Calculated properties

formula	case	theory	remark	result
P_Ge or P_Si substitutional defect at the NiSi$_{0.5}$Ge$_{0.5}$(10$\bar{1}$)/Si$_{0.5}$Ge$_{0.5}$(111) interface	0.94×10¹⁴ per cm²	r2SCAN	an idealized interface; this method failed its lab check	ΔE$_{seg}$ (Si$_{0.5}$Ge$_{0.5}$ bulk → interface) -1.39 eV; ΔE$_{seg}$ (NiSi$_{0.5}$Ge$_{0.5}$ bulk → interface) -0.69 eV; electron Schottky barrier height shift, doped minus undoped 0.01 eV
Al0.5625Ga0.4375As/Al0.6875Ga0.3125P on GaAs(001)	-	HSE06 + SOC	-	conduction band offset of Al$_{0.6875}$Ga$_{0.3125}$P with respect to Al$_{0.5625}$Ga$_{0.4375}$As -0.510 eV; valence band offset of Al$_{0.5625}$Ga$_{0.4375}$As with respect to Al$_{0.6875}$Ga$_{0.3125}$P 0.393 eV; calculated band gap E$_{g}$ of Al$_{0.5625}$Ga$_{0.4375}$As 1.956 eV; calculated band gap E$_{g}$ of Al$_{0.6875}$Ga$_{0.3125}$P 1.838 eV